DFT results

According to optB88-vdW on rev-vdW-DF2 geometries, an ordered monolayer of the carboxylic acid C8H8O2 (R-COOH → RCOO* + ½ H2, R = benzyl) on clean Ag(111) (grafting density 3.47 molecules/nm², 1 per simulation cell) (remark: not checked against measurements; noisy by about 0.05 eV) has a work function of the bare surface of 4.82 eV.